Calculated properties

tetragonal Cs2AsBr5 (I4mm), neutral point defect Vac_Cs, 32-atom cell, chemical potentials of the pure elements | mBEEF (remark: doubtful: it includes the strain energy of another functional's geometry) | formation energy: 4.95 eV
SiSb2Te4 (R-3m), sheet, 2 layers | LDA | E_vac − E_CBM: 4.38 eV